| crystal | system | theory | remark | result |
|---|---|---|---|---|
| the reaction SiH2I2* → SiH2I* + I* on Si-terminated NbSi2(10-12) precovered with 3.9 N(CH3)2 per nm² | 1.53 nm² cell | RPBE//rev-vdW-DF2 | the layer rearranges into a higher form than its reference, and a lower one may exist; only an estimate, as no saddle converged | transition-state energy relative to the separately adsorbed products 1.86 eV |
| reaction CoCl2* + Si* → CoCl* + SiCl* on Co/Si-terminated CoSi(100) precovered with 13.7 Si per nm² | surface cell area 1.17 nm² | optB88-vdW//rev-vdW-DF2 | the same calculation in rev-vdW-DF2 missed its lab check on clean surfaces' barriers; the surface itself rearranges; the layer rearranges into a higher form than its reference, and a lower one may exist; the barrier may be too high, as the path starts above the reactants' lowest state; a lower path, on which other bonds change too, may exist; the path may rise further; the barrier may be too low, as DFT didn't follow the whole path; only an estimate, as no saddle converged | transition-state energy relative to the separately adsorbed products 1.91 eV |
| HCOOH* → CHOH* + O* step on ruthenium(0001) carrying 1.3 preadsorbed 1,3-cyclohexadiene (chd) molecules per nm² | 1.59 nm² cell, chd: 1,3-cyclohexadiene | r²SCAN+rVV10//rev-vdW-DF2 | the same calculation in rev-vdW-DF2 missed its lab check on clean surfaces' barriers; an adsorbed state may be short-lived; the search may have missed a lower arrangement of the layer | transition-state energy relative to the separately adsorbed products 1.48 eV |
| reaction H₂* → 2 H* on Ni/Si-terminated NiSi(111) precovered with 6.9 Cl per nm² | surface cell area 1.16 nm² | rev-vdW-DF2 | this method missed its lab check on clean surfaces' barriers; the layer rearranges into a higher form than its reference, and a lower one may exist; DFT didn't follow the whole path | transition-state energy relative to the separately adsorbed products 0.45 eV |
| reaction Si3H8* → SiH3SiHSiH3* + H* on Si-terminated MnP-type RhSi(011) (axes b < a < c) precovered with 4.4 PF3 per nm² | surface cell area 1.58 nm² | RPBE//rev-vdW-DF2 | an adsorbed state may be short-lived | transition-state energy relative to the separately adsorbed products 0.23 eV |
| elementary step HCHO* → CH₂* + O* on PF₃-covered Ir(111) with 2.9 preadsorbed PF₃ per nm² | surface cell area 1.03 nm² | r²SCAN+rVV10//rev-vdW-DF2 | the same calculation in rev-vdW-DF2 missed its lab check on clean surfaces' barriers; an adsorbed state may be short-lived | transition-state energy relative to the separately adsorbed products 1.22 eV |
| reaction N2* → 2 N* on Si-terminated tetragonal WSi2(112) precovered with 14.5 Si per nm² | surface cell area 1.24 nm² | optB88-vdW//rev-vdW-DF2 | the same calculation in rev-vdW-DF2 missed its lab check on clean surfaces' barriers; the barrier may be far too high, as the path may not begin at the reactant's lowest pose; the search may have missed a lower arrangement of the layer | transition-state energy relative to the separately adsorbed products 4.05 eV; apparent activation energy relative to the gas-phase reactant 0.57 eV; ΔE_TS relative to the clean surface (gas-phase reference for both) -0.32 eV |
| the reaction H2* → 2 H* on Rh(211) precovered with 2.8 CH2CHCH2 per nm² | 1.07 nm² cell | optB88-vdW//rev-vdW-DF2 | the same calculation in rev-vdW-DF2 missed its lab check on clean surfaces' barriers; the barrier may be too high, as the path starts above the reactants' lowest state | transition-state energy relative to the separately adsorbed products 0.84 eV; apparent activation energy relative to the gas-phase reactant 0.10 eV; ΔE_TS relative to the clean surface (gas-phase reference for both) 0.60 eV |